Crystal; Space group; Case; Functional; Remark; Result; expt.
Sr2PAt; R-3m; neutral At-on-P antisite, 28-atom cell; HSE; -; "computed largest spacing between adjacent energy levels near the Fermi level 1.985 eV; net spin magnetisation per cell 0.000 Bohr magnetons; highest spin magnetic moment among all atomic sites 0.000 Bohr magnetons"; -
ScInTe3; #9; substitutional yttrium impurity at the scandium site, 1-in-6 replacement; PBE0; -; "computed largest spacing between adjacent energy levels near the Fermi level 1.818 eV; computed occupied-unoccupied gap 1.818 eV"; -
BaOsTeO6; #149; neutral vacancy on the oxygen sublattice, simulation box of 27 atoms; HSE; doubtful; computed largest spacing between adjacent energy levels near the Fermi level 0.847 eV; -
AgC4N3; Ima2; -; HSE06+D3(BJ); -; "computed largest spacing between adjacent energy levels near the Fermi level 4.728 eV; computed occupied-unoccupied gap 4.728 eV"; -
NaP2SbS6; #4; substitutional arsenic impurity at the sulfur site (site 5 of 6), 1-in-24 replacement; DD-r2SCANH; doubtful; computed largest spacing between adjacent energy levels near the Fermi level 2.080 eV; -
SrGaAlS4; #125; substitutional tin impurity at the aluminum site, 1-in-4 replacement; M05-2X; doubtful; computed largest spacing between adjacent energy levels near the Fermi level 3.002 eV; -
Ga5AlN6; #6; -; HSEsol; -; "computed largest spacing between adjacent energy levels near the Fermi level 3.290 eV; computed occupied-unoccupied gap 3.290 eV"; -
Cs2LiCoC6N6; #225; -; TASK; -; "computed largest spacing between adjacent energy levels near the Fermi level 4.858 eV; computed occupied-unoccupied gap 4.858 eV"; -
Cd5STe4; #119; -; DFT-LDA; -; "computed largest spacing between adjacent energy levels near the Fermi level 0.399 eV; computed occupied-unoccupied gap 0.399 eV"; -
Cs4HBr3; Cmmm; Te substituting for Br (site 1 of 2), 5.56% Te; DD-RSH-CAM; doubtful; computed largest spacing between adjacent energy levels near the Fermi level 3.222 eV; -
zinc-blende ZnSe; F-43m; Cd substituting for Zn, 1 in 27; HSE; -; "computed largest spacing between adjacent energy levels near the Fermi level 2.342 eV; computed occupied-unoccupied gap 2.342 eV"; ZnSe (F-43m): band gap = 2.7 eV (p-type)
karrooite (MgTi2O5); Cmcm; -; vdW-DF; -; "computed largest spacing between adjacent energy levels near the Fermi level 2.876 eV; computed occupied-unoccupied gap 2.876 eV"; band gap = 3.4 eV (pseudobrookite)